Computed values

[RPBE on r2SCAN+rVV10 geometries] wurtzite Al0.67Sc0.33N(0001) film sandwiched between Ti-terminated TiN(111) electrodes under short-circuit conditions, 8 cation planes thick, ordered alloy with zigzag chains of the rarer cation, rock-salt TiN strained to fit the film, abrupt single-domain model, polarized from bottom to top, with one added H atom in the layer of cation plane 2 from the bottom, one per 55 Å², neutral cell (remark: not checked against measurements; the electrode is strained by up to 5.6%): uncorrected formation energy of the extra H referenced to H2 at 0 K = 1.71 eV
[r2SCAN+rVV10//rev-vdW-DF2] splitting of Al(CH3)3Cl* into co-products Al(CH3)2Cl* and CH3* on the (0001) face of ruthenium (remark: the same calculation in rev-vdW-DF2 missed its lab check; a bond is so stretched that an adsorbate may be little more than its pieces): transition-state energy relative to the adsorbed reactant = 0.09 eV
[r2SCAN ΔSCF on r2SCAN+rVV10 geometries] pristine nickel (111) substrate, C atom (in C2H5S; bonded to 3 H and C) of reacted EtSH (split into C2H5S (on Ni) and H (on Ni)), adsorbed at a surface density of 1.20 × 10¹⁴ per cm² (remark: not checked against measurements; other products may be lower; the hole is probably overscreened in this small cell): core-level C 1s binding-energy shift (relative to C bonded to 3 H and C in gaseous EtSH, after adding the adsorbate-free surface's work function) = -1.09 eV, final-state (screening) part of the C 1s shift (relative to C bonded to 3 H and C in gaseous EtSH, after adding the adsorbate-free surface's work function) = -2.07 eV
[HSE06 on r2SCAN geometries] amorphous gallium zinc oxide with an atomic Ga:Zn ratio of 5:1, O atom (bonded to 3 Ga; 3.61 Å from the defect) at interstitial H (charge -1; as a hydroxyl; nearest metals Ga at 2.4 Å, Ga at 2.5 Å, Ga at 2.8 Å, Ga at 3.0 Å and Ga at 3.2 Å) (remark: such values missed their lab check; a learned potential made the glass; metals trap two of the electrons; includes a lasting rearrangement of the glass): ¹⁷O QCC (C_Q) = 5.34 MHz
[DFT-LDA] antiparallel bilayer of GaSe-type AlSe on PtSe2 sliding from AbC AccA to AbC BaaB stacking, stacking listed bottom to top, anions in uppercase, layers strained to a common in-plane lattice constant (remark: not checked against measurements): unit-cell parameter = 3.687 Å, Δ(V_vac,top − V_vac,bottom) = -116.8 mV, 2D switchable OOP polarization (half the absolute change in dipole moment per area) = 0.517 pC/m, per-cell sliding energy barrier out of AbC BaaB stacking = 19.35 meV per unit cell, sliding barrier per area (out of AbC BaaB stacking) = 1.643 meV/Å², ΔE_slide out of AbC AccA stacking = 18.91 meV per unit cell
[r2SCAN + harmonic transition-state theory] Ti (P63/mmc, no. 194), diffusion of interstitial N, along the fastest diffusion direction, in the (001) plane (remark: this method missed its lab check on diffusivities): base-10 logarithm of the diffusivity D (m²/s) at 100 °C = -39.1, base-10 logarithm of the diffusivity D (m²/s) at 400 °C = -24.2, base-10 logarithm of the diffusivity D (m²/s) at 800 °C = -17.2, effective activation energy of diffusivity, −kB d(ln D)/d(1/T), at 400 °C = 2.49 eV, log₁₀ of the diffusivity prefactor in m²/s at 400 °C = -5.6
[DFT (r2SCAN)] near-interface O vacancy complexed with 2 F atoms at a-SiO2/β-Ga2O3(-201), 1.0 Å into β-Ga2O3 from interface 1 (remark: one site in one model; not checked against measurements): passivation energy gain relative to 2 free F atoms (positive = bound), for charge +1 both with and without the added atoms = 8.91 eV, passivation energy gain relative to 2 free F atoms (positive = bound), for charge 0 both with and without the added atoms = 11.32 eV, binding energy (positive if bound) relative to 2 free F atoms (Fermi level at the VBM of β-Ga2O3) = 5.88 eV, binding energy (positive if bound) relative to 2 free F atoms (Fermi level at mid-gap of β-Ga2O3) = 8.77 eV, binding energy (positive if bound) relative to 2 free F atoms (Fermi level at the CBM of β-Ga2O3) = 11.32 eV
[a mean-field microkinetic model on RPBE//rev-vdW-DF2 (worse than guessing on published processes)] thermal ALD of NiAl on Al-terminated NiAl(100) from Ni(iPr-dad)2, then Al(N(CH3)2)3, then H2, doses: 10 Pa for 2 s then 100 Pa for 10 s then 100 Pa for 10 s, with 5 s purges, iPr-dad: 1,4-diisopropyl-1,4-diazabutadiene (remark: this model missed its lab check; the model has no sink for the precursor's carbon, so any that stays limits growth; no growth of NiAl, with solid C favoured; that may be false, as this functional puts deposition too far uphill): net number of Al atoms deposited per unit area per cycle at 100 °C = 0.00 atoms/nm², net number of Ni atoms deposited per unit area per cycle at 100 °C = 0.00 atoms/nm², net number of Al atoms deposited per unit area per cycle at 200 °C = 0.00 atoms/nm², net number of Ni atoms deposited per unit area per cycle at 200 °C = 0.00 atoms/nm²